Crystal	Symmetry	Case	Theory	Remark	Total energy relative to the FM-initialised calculation [meV per Ni atom]
NiTa2O6	P42/mnm	no spin	LDA (VWN)	doubtful: it includes the strain energy of another functional's geometry	512.6
Pt$_{3}$Ni$_{4}$	C2/m	treated as non-magnetic	PBE	-	56.33
calcite-type nickel carbonate	-	(0001)-layered antiferromagnetic order	PBEsol	doubtful: it includes the strain energy of another functional's geometry	-35.25
nickel tungstate	Cmmm	treated as non-magnetic	rev-vdW-DF2	-	184.6
Ag$_{3}$CdNiSe$_{4}$	P-43m	(110)-layered antiferromagnetic order	RPBE	doubtful	23.19
Ni2SiO4	Fd-3m	no spin	PBEsol	doubtful: it includes the strain energy of another functional's geometry	705.5
nickel	P6$_{3}$/mmc	treated as non-magnetic	r2SCAN	doubtful: it includes the strain energy of another functional's geometry	116.2
ZnCdNi4O8	F-43m	no spin	PW91+U	-	930.7
PtNi$_{6}$	C2/m	treated as non-magnetic	WC	doubtful: it includes the strain energy of another functional's geometry	44.96
NiAu	P4/mmm	spins alternating (001) planes	PBE	-	0.52
AuNi$_{2}$	I4/mmm	(110)-layered antiferromagnetic order	LAK	doubtful: it includes the strain energy of another functional's geometry	92.87
sodium nickel oxide	Cmcm	(001)-layered antiferromagnetic order	LDA	doubtful: it includes the strain energy of another functional's geometry	-2.24